Simulation summary

SrAu<sub>2</sub>Ga<sub>2</sub> (space group No. 129) by DFT (r2SCAN) -> formation enthalpy -0.64 eV atom⁻¹
SmNiTl (space group No. 189) by DFT-PBEsol -> formation enthalpy -0.38 eV atom⁻¹
Hf<sub>3</sub>ZrO<sub>8</sub> (space group No. 3) by DFT (r2SCAN) -> formation enthalpy -3.76 eV atom⁻¹
Ni<sub>2</sub>Mn<sub>3</sub>O<sub>8</sub> (space group No. 186) by r²SCAN+U+rVV10 -> formation enthalpy -1.64 eV atom⁻¹